Computed values

We ran SCAN on a substitutional nitrogen impurity at the oxygen site (N_O) (site 4 of 4) in orthorhombic Mg₃ZnO₄ (Pmm2) (1 in 16) and found that its net spin moment of the cell is 1 μB and its largest spin moment on one atom is 0.317 μB. When a substitutional antimony impurity at the lead site (Sb_Pb) (site 4 of 4) in monoclinic Pb₈S₇Se (P2/m) (12.5% Sb) is calculated with MS2, the calculated widest gap near the Fermi level is 0.454 eV and the calculated gap between filled and empty levels is 0.000 eV. When tetragonal LuB₂C₂ (P4/mbm) is calculated with PET-MAD-S 1.6 (machine-learned potential), the shear modulus (Hill average) is 100.5 GPa, the Young's modulus (Hill average) is 251.1 GPa, the elastic constant C11 is 433.2 GPa, the elastic constant C12 is 200.8 GPa, the elastic constant C13 is 44.55 GPa and the elastic constant C33 is 213.1 GPa. We ran MACE-MPA-0 (machine-learned potential) on tetragonal Pb₂SnSe₂Te (I4mm) and found that its volume is 31.3 Å³ per atom. We ran SevenNet-l3i5+D3(BJ) (machine-learned potential) on a substitutional phosphorus impurity at the sulfur site (P_S) (site 1 of 4) in orthorhombic W₃MoS₈ (Pmm2) (1 in 16) and found that its substitution energy is 1.07 eV. We ran LDA on tetragonal MgZnO₂ (P-4m2) and found that its lattice constant a is 3.216 Å and its lattice constant c is 4.430 Å. We ran MEAM (force field) on rhombohedral Fe₄CoNi₂ (R-3m) and found that its elastic constant C44 is 57.41 GPa. When a (11-20) film of MnSb (about 8 Å thick) is calculated with PBEsol, the calculated band gap is 0.00 eV. We ran optB88-vdW on a neutral aluminum vacancy (V_Al) (next to 2 Ga and 1 Ge) in orthorhombic Sr₂GaAl₂Ge (Pmm2) (24-atom cell, from the pure elements) (remark: doubtful: it includes the strain energy of another functional's geometry) and found that its formation energy is 1.49 eV. We ran PW91 on tetragonal SiO₂ (I4₁/amd) and found that its electron effective mass is 0.42 electron masses. As measured, SiO2 (amorphous) has an electron mass of 0.5 m_e (film, tunnelling effective mass, thermally grown thin oxide, Fowler-Nordheim tunnelling). When a (010) film of Fe3Co (about 8 Å thick ({110} on the underlying cubic axes), with Cu for the outermost Co) is calculated with PBE, the work function is 4.73 eV. We ran PBEsol on the (100) surface of Zr4CAs4 (I4/mmm) (4.6 Å film) and found that its electron affinity is 3.79 eV.